Calculated properties

bond scission in Mo(NH)(CO)2* to give Mo(NH)(CO)* and CO* on a β-Mo2N(001) slab terminated by Mo and N atoms by rev-vdW-DF2 -> d(Mo–C) at the transition state for the bond being cleaved 2.58 Å, ν_imag of the transition state (magnitude, slab frozen) 15 1/cm, net Bader charge of the adsorbate at the transition state -2.06 e, ZPE correction to E_a,fwd -0.04 eV
reaction Mo((CH3)3CN)2(C2H4)Cl* → Mo((CH3)3CN)2Cl* + C2H4* on Mo(110) by rev-vdW-DF2 -> d(Mo–C) at the transition state for the bond being cleaved 3.18 Å, ν_imag of the transition state (magnitude, slab frozen) 247 1/cm, net Bader charge of the adsorbate at the transition state -1.96 e, ZPE correction to E_a,fwd -0.03 eV
the reaction Mo(CH3NCH2)(N(CH3)2)3* → Mo(N(CH3)2)3* + CH3NCH2* on Si-terminated Mo3Si(110) by rev-vdW-DF2 -> d(Mo–C) at the transition state for the bond being cleaved 3.26 Å, ν_imag of the transition state (magnitude, slab frozen) 94 1/cm, net Bader charge of the adsorbate at the transition state -1.29 e, ZPE correction to E_a,fwd 0.01 eV
reaction MoH2(Cp)* → MoH2* + (Cp)* on Si-terminated tetragonal MoSi2(112) by rev-vdW-DF2 (remark: a much lower path may exist; the saddle is mainly another motion than the bond's breaking) -> d(Mo–C) at the transition state for the bond being cleaved 2.66 Å, ν_imag of the transition state (magnitude, slab frozen) 156 1/cm, net Bader charge of the adsorbate at the transition state -0.87 e, ZPE correction to E_a,fwd -0.11 eV